CaPd₂Sb (110) (space group Pnma), film thickness 7.8 Å by DFT (LDA) => work function Φ 4.2 eV
Hf₂SnS₅Se, In-for-Hf substitution (next to 6 S) in a sheet, 1-in-6 replacement by DFT (PBEsol) (remark: doubtful) => work function Φ 6.4 eV
CoIn6Bi2 (space group P-62m), (10-10) surface, 20.7 Å film by r²SCAN+rVV10 => work function Φ 4.3 eV
FePd₅Cu₆ (001) (space group Immm), film thickness 5.7 Å by DFT (PBEsol) => work function Φ 5.0 eV
AlGeTe₃ (space group Cmc2₁), ultrathin sheet, 1 layer thick by r²SCAN+rVV10 => work function Φ 5.2 eV
WCr₈ (110) (space group I4/mmm), film thickness 18.2 Å by DFT (r2SCAN) => work function Φ 4.8 eV
TiPdCuIn (space group F-43m), (110) surface, 6.7 Å film by DFT (r2SCAN) => work function Φ 4.4 eV
ScTiNi (101̄0) (space group P6̄2m), film thickness 3.6 Å by MS-B86bl (remark: doubtful) => work function Φ 2.8 eV
MgScIr₂Ga₂ (112̄0) (space group P3̄m1), film thickness 4.3 Å by optB88-vdW => work function Φ 4.0 eV
SnZnSSe, In-for-Zn substitution in a sheet, 1-in-9 replacement by DFT (r2SCAN) (remark: doubtful) => work function Φ 4.1 eV
Sr2Mg6Sn3 (space group P-62m), (10-10) surface, 22.4 Å film by r²SCAN+rVV10 => work function Φ 3.4 eV
Zr₈Cu (100) (space group I4/mmm), film thickness 18.9 Å by DFT (PBEsol) => work function Φ 3.5 eV
PtCu4 (space group I4/mmm), (110) surface, 7.7 Å film by r²SCAN+SOC => work function Φ 4.9 eV
Y₃PSb₂ (110) (space group I4/mmm), film thickness 11.9 Å by DFT (LDA) => work function Φ 4.5 eV
MoRh2Zn (space group P4/mmm), (110) surface, 7.9 Å film by HSEsol => work function Φ 4.8 eV
Nb₂CoSi₂ (010) (space group C2/m), film thickness 3.7 Å by DFT (PBEsol) => work function Φ 4.5 eV
marcasite-type osmium ditelluride (100), film thickness 15.8 Å by DFT (r2SCAN) => work function Φ 4.6 eV
Hf₆CuTe₂, (101̄0)-cut slab, ca. 13 Å thick, in the ordered crystal's own setting, outermost Hf sites occupied by Zr by DFT (PBEsol) (remark: doubtful: the cells may be in different spin or electronic states, so their differences needn't come from the stated change) => work function Φ 3.6 eV
Ba2SnBi2 (space group P4/mbm), (100) surface, 16.8 Å film by DFT (LDA) => work function Φ 3.2 eV
SrCu₃Si₂ (101̄0) (space group P6₃/mmc), film thickness 10.4 Å by r²SCAN+D3(BJ) => work function Φ 4.1 eV
Ti₃Al₇ (110) (space group C2/m), film thickness 3.7 Å by DFT (LDA) => work function Φ 4.3 eV
PdNi₃B₂ (110) (space group Fmm2), film thickness 7.5 Å by vdW-DF => work function Φ 4.8 eV
CaPtAl (010) (space group Pbcm), film thickness 15.1 Å by DFT (PBEsol) => work function Φ 3.4 eV
PdNb₂Te₆, Sn-for-Nb substitution in a sheet, 1-in-6 replacement by hybrid DFT (HSE06) (remark: doubtful) => work function Φ 5.0 eV
Nb8Co (space group I4/mmm), (100) surface, 19.2 Å film by DFT (PBEsol) => work function Φ 3.8 eV
Pt2NiSi4 (space group R-3m), (11-20) surface, 5.7 Å film by hybrid DFT (HSE06) => work function Φ 4.9 eV
L12 titanium trialuminide (111) (space group Pm3̄m), film thickness 9.1 Å by DFT (r2SCAN) => work function Φ 4.4 eV
TaW6, (10-10) film, about 10 Å thick ({541} on the underlying cubic axes), with Re for the outermost W by EV93 => work function Φ 4.1 eV
V₂IrTe₆ (010) (space group C2/m), film thickness 7.9 Å by DFT (PBEsol) => work function Φ 4.7 eV
Ta₈Ni (100) (space group I4/mmm), film thickness 9.5 Å by DFT (PBEsol) => work function Φ 4.0 eV
Pd₃Ni (0001) (space group P6₃/mmc), film thickness 8.8 Å by DFT (LDA) => work function Φ 5.5 eV
Au₄In₂SnSb (100) (space group I4/mmm), film thickness 14.0 Å by r²SCAN+D3(BJ)+SOC => work function Φ 4.4 eV